Calculated properties

Compound  Symmetry  System  Method  Remark  Result
Y2CoPtAl4  Amm2  -  DFT (r2SCAN)  -  principal EFG component V_zz at the Pt site 8.95 ×10²¹ V/m²; EFG asymmetry parameter η at the Pt site 0.06
Mg8Mn3O11  R-3m  -  DFT (r2SCAN)  -  Weiss temperature θ_W -362 K
Si(111) grown on Bi₁₂GeO₂₀(110)  -  -  r2SCAN+rVV10 with HSE06 band edges  this method missed its lab check  conduction band offset ΔE_c (positive if lower in the substrate) -0.38 eV
Mn₃Si₂V₃  R32, rhombohedral  -  r2SCAN+SOC  -  magnetocrystalline anisotropy constant -0.13 MJ/m³; MAE -0.013 meV per magnetic atom
La3NiIr2Sn3  P-62m  193Ir Mössbauer spectrum  DFT (r2SCAN)  -  iridium quadrupole splitting Δ 6.27 mm/s; principal EFG component V_zz at the Ir site 40.7 ×10²¹ V/m²; EFG asymmetry parameter η at the Ir site 0.00
AuCoTa  Cmcm, orthorhombic  -  r2SCAN+SOC  -  Ta orbital moment for magnetization along [0 −0.04 1] -0.009 Bohr magnetons; Co orbital moment for magnetization along [0 −0.04 1] 0.075 Bohr magnetons; orbital magnetic moment of tantalum with spins along [032] -0.007 Bohr magnetons; orbital magnetic moment of cobalt with spins along [032] 0.072 Bohr magnetons
FeGeHf₂  P2₁/m, monoclinic  -  r2SCAN+SOC  -  Fe orbital moment for magnetization along [1 0 −0.54] 0.061 Bohr magnetons
CuCN2  Cmcm  -  r2SCAN shifted to the HSE06 gap  -  index of refraction n for 589 nm light 3.93; birefringence at 589 nm 5.459
Ir₃SnSr₂  R-3m, rhombohedral  -  DFT (r2SCAN)  -  absolute value of eQV_zz/h at the iridium nucleus 358 MHz; maximum iridium nuclear quadrupole resonance (NQR) frequency 179 MHz
Al₂GaN₃  Cc, monoclinic  Fe_Ga defect  r2SCAN with HSE06 band edges  -  zero-phonon energy for electron capture at a centre of charge +1 3.65 eV; lattice relaxation energy for electron capture by the +1 charge state 0.55 eV; mean phonon energy E_ph for capture of an electron by the +1 charge state 83 meV; luminescence band maximum for radiative capture of an electron by the defect with charge +1 3.10 eV; photoluminescence linewidth at 300 K for recombination of a conduction-band electron with the defect in charge state +1 0.53 eV
HNPa₂Se₂  Ibam, orthorhombic  -  hybrid DFT (HSE06)  -  magnitude of the largest Pa magnetic moment within atomic spheres 0.81 Bohr magnetons
Be₈PtTi₃  R3m, rhombohedral  -  DFT (r2SCAN)  -  principal EFG component V_zz at the Pt site -0.87 ×10²¹ V/m²; EFG asymmetry parameter η at the Pt site 0.00
Li₄Nb₃O₁₂Ta  R3, rhombohedral  Nb_Ta defect, at the chemical potential limit most favorable to the defect  r2SCAN with HSE06 band edges  further charges may be stable  formation energy with the Fermi level at midgap -0.03 eV
monoclinic bismuth titanate  -  Pb_Bi defect, Wyckoff position 2a at (0.45, 0.25, 0.74), chemical potentials most favourable to the defect  r2SCAN with HSE06 band edges  -  formation energy with the Fermi level at midgap 0.01 eV
CrF₅Ga  C2/c, monoclinic  -  r2SCAN+SOC  -  Cr orbital moment for magnetization along [−0.03 0 1] -0.025 Bohr magnetons
Ba2CaCuMo2F14  C2/c  -  r2SCAN+U  -  distance to the convex hull 10 meV per atom